{"formula": "oxygen-vacancy–hydrogen complex near the interface of an amorphous HfO2 film on amorphous InGa3Zn2O8", "case": "2.5 Å from interface 1 on the amorphous InGa3Zn2O8 side", "xc": "TASK", "remark": "one site in one model; the glass itself may hold the carrier; the passivant doesn't stay bonded at the defect; includes a wider rearrangement of the stack; the same calculation in HSE06 missed its lab check", "trap energy E_T − E_V for the +3/+1 transition, with respect to the a-InGa3Zn2O8 valence band [eV]": 2.21}
{"formula": "an O vacancy with added N near the interface of amorphous Al2O3 on amorphous InGa3Zn2O8", "case": "1.1 Å into the amorphous InGa3Zn2O8 from interface 1", "xc": "hybrid DFT (HSE06)", "remark": "one site in one model; the glass itself may hold the carrier; includes a wider rearrangement of the stack; an unsure charge correction; its depth differs with its charge; this method missed its lab check", "trap energy E_T − E_V for the +4/+2 transition, with respect to the a-InGa3Zn2O8 valence band [eV]": 1.88}